Simulation summary

With HSE06, we obtain for AuLiCuPSe4 (space group I-4) a calculated bandgap energy of 1.4 eV.
Calculations on LaBr3 (space group #63) with SevenNet-l3i5+D3(BJ) (machine-learned potential) yield a maximum phonon frequency at Γ (simulation cell) of 157.5 cm-1.
With r2SCAN, we obtain for Na2AgTlBr2Cl4 (space group #1) a crystallographic density Dx of 4.112 g/cm³, a mean NN distance of 2.686 Å, an a of 6.975 Å, a unit-cell edge length b of 7.011 Å, a length of lattice vector c of 7.405 Å and an average distance between Cl and its 4 nearest neighbours of 2.771 Å.
With r2SCAN, we obtain for Mg5S3Se2 (space group Cm) (-2.4% biaxial strain in the (001) plane) an atomic volume of 24 Å^3/atom.
Calculations on rhombohedral FeF3 (space group #167) with PBEsol+U (remark: not the ground state) yield a magnetic moment per atom of 1.2 Bohr magnetons per atom.
With r2SCAN+D3(BJ), we obtain for Ca3Sb2S4Te2 (space group #166) a hole effective mass (harmonic mean over directions) of 0.846 m₀.
Calculations on K2CuF2Br2 (space group #12) with PBEsol yield a lowest ω_opt(Γ) (< 0 if imaginary) of -80.15 cm-1.
With r2SCAN, we obtain for Cd2HgS3 (space group #156) (remark: without LO-TO splitting) a highest optical phonon frequency at Γ of 290 cm-1.
With HSE06, we obtain for CdSbP (space group #5) (+1% strain applied along the [100] axis) a lowest ω_opt(Γ) (< 0 if imaginary) of 50.86 cm-1.
With SOGGA, we obtain for GdSc3In2N6 (space group P3m1) an atomic volume of 12 Å^3/atom.
Calculations on Te2AsPCl2 (space group #6) with r2SCAN+D3(BJ) yield an atomic volume of 27 Å^3/atom.
With PET-MAD-S 1.6 (machine-learned potential), we obtain for BaCaZn (space group #123) a formation energy per atom of -0.1 eV atom⁻¹.
With EAM (force field), we obtain for Zr2Co2Ag (space group Immm) (-1.5% biaxial strain in the (001) plane) (remark: doubtful: it relaxed to a cell whose proportions differ from the given one's by over 8%) an energy relative to the unstrained structure of 3.735 meV/atom and an average in-plane normal stress (+ tensile, − compressive) of -2.437 GPa.
With r2SCAN, we obtain for Be2Zn3CdSe2Te4 (space group C2) (+2% uniaxial strain along [100], other dimensions held) an energy relative to the unstrained structure of 2.521 meV/atom and a uniaxial stress σ (positive in tension) of 1.565 GPa.
Calculations on Ba2Cu3Ga (space group #25) with PBEsol yield a bulk modulus of 44 GPa.
With PBEsol+U, we obtain for Ca2ZrMnO6 (space group #225) (remark: not the ground state) an atomic volume of 12 Å^3/atom.
With HSE06, we obtain for Zr4TeS3 (space group #25) a bulk modulus of 129 GPa.
Calculations on TlGe2Sb (space group #122) with PBEsol yield a formation energy per atom of 0.2 eV atom⁻¹.
With vdW-DF3-opt2, we obtain for AgZn2GaS4 (space group I-42m) an atomic volume of 21 Å^3/atom.
With rVV10, we obtain for Cu2CrS4 (space group #111) (remark: doubtful: the gap is so narrow that the bands may be inverted) a CBM effective mass of 2.18 m₀.
Calculations on Sc2GeSb (space group #166) (lattice fixed to that of Sc2SnSb) with r2SCAN yield a DOS within ~0.2 eV of EF of 0.546 states/eV per atom and a Fermi-surface average of vF of 5.117 10⁵ m/s.
With MGGAC, we obtain for ZrCuSn (space group P63mc) a DOS within ~0.2 eV of EF of 0.360 states/eV per atom.
With r2SCAN, we obtain for TiWC (space group #157) a formation energy per atom of -0.6 eV atom⁻¹.
With r2SCAN+rVV10, we obtain for InCoCu2Sn8 (space group #139) a formation energy per atom of 0.1 eV atom⁻¹.